Ru₃Cu₄Al₃ in No. 6 was studied in PET-MAD-S 1.6 (machine-learned potential), where its bulk modulus equals 173 GPa. Within PBE, WTiIr2O8 in Immm is found to have a volume of 11 Å³ per atom. Within WC, the (110) CsKF₂ surface in No. 123 (t_film = 11.4 Å) is found to have a theoretical smallest direct gap of 4.810 eV. Within PW91, Na₃LiH₄ in No. 221 is found to have an energy of formation of -0.2 eV per atom. Cu3VSe2S2 in Cmm2 was studied in PBE (remark: doubtful: it includes the strain energy of another functional's geometry), where its energy of mixing from Cu3VSe4 and Cu3VS4 in the P-43m structure equals -2.888 meV/atom. Experimentally, bulk MgSe (zinc blende, F-43m) has a band gap of 4.05 eV (300 K). the (112̄0) B4 MgSe surface (t_film = 8.4 Å) was studied in PW91, where its theoretical band gap equals 2.9 eV. Within PBEsol, Ti substituting for Mo in Ta2W2Mo in R3m (1 in 7) is found to have a density of states within about 0.4 eV of the Fermi level of 0.587 states/eV per atom. The (001) surface of BiPO4 in Cmcm (10.8 Å film) was studied in PBEsol, where its surface energy equals 0.4 J/m². InAlPAs in No. 156 was studied in PBE, where its lattice constant a equals 4.108 Å and its lattice constant c equals 6.807 Å. Within PET-OMat-S (machine-learned potential), ThNi in No. 62 is found to have a shear modulus (Hill average) of 22.38 GPa, a Young's modulus (Hill average) of 61.76 GPa, a Poisson's ratio (Hill average) of 0.380, a longitudinal speed of sound in a polycrystal of 3.202 km/s, a transverse speed of sound in a polycrystal of 1.411 km/s and an elastic Debye temperature of 170.6 K. Within PBE, O substituting for N (next to 3 Ta and 3 W) in Ta3WN4 in P-6m2 (6.25% O) is found to have a lattice constant a of 2.937 Å, a lattice constant c of 11.65 Å, a mean distance from the doped site to its 6 nearest neighbours of 2.286 Å and a change in volume per atom of 0.742 %. In experiments on Al2O3 (R-3c), the mean surface energy is 1 J/m² (from equilibrium with liquid nickel, sessile drop). the (0001) α-Al₂O₃ surface (t_film = 6.5 Å) was studied in SevenNet-l3i5 (machine-learned potential), where its surface energy equals 1.5 J/m². Within r2SCAN, Si substituting for Sb (site 2 of 2) in Ga2AsSb in R3m (1 in 8) is found to have a density of states within about 0.4 eV of the Fermi level of 0.109 states/eV per atom. the (110) ZrTiN₂ surface in No. 123 (t_film = 6.7 Å) was studied in PBEsol (remark: doubtful: it includes the strain energy of another functional's geometry), where its surface energy equals 1.5 J/m². Within PBEsol, the (100) surface of NbWSi4 in Cmmm (4.6 Å film) (remark: doubtful) is found to have a density of states within about 0.2 eV of the Fermi level of 0.730 states/eV per atom. the (001) MnP surface in No. 62 (t_film = 8.7 Å) was studied in PBEsol (remark: doubtful), where its surface energy equals 2.6 J/m².